Calculated properties

Task: estimate the harmonic transition-state theory on r2SCAN+rVV10//rev-vdW-DF2 result for the reaction Ru(dmbd)(CO)2* → Ru(dmbd)(CO)* + CO* on Ru(10-15) (dmbd: 2,3-dimethylbutadiene) (remark: the same calculation in rev-vdW-DF2 missed its lab check on barriers; a bond is so stretched that an adsorbate may be little more than its pieces; the barrier may be far too high, as the path may not begin at the reactant's lowest pose; the path may not begin at the reactant's pose).
Answer: log10 of the forward rate constant in s⁻¹ (200 °C) 6.3, log10 of the forward rate constant in s⁻¹ (300 °C) 7.3 and log10 of the forward rate constant in s⁻¹ (400 °C) 8.1